Simulation summary

Q: What does rev-vdW-DF2 give for the reaction WO(C6H6)* → WO* + C6H6* on W(110)?
A: The W-C bond length in the transition state (breaking bond) is 3.34 Å, the modulus of the imaginary harmonic frequency of the transition structure on a rigid slab is 99 cm-1, the net atomic Bader charges summed over the adsorbate in the transition state is -1.52 e and the ZPE difference between transition state and initial state is -0.01 eV.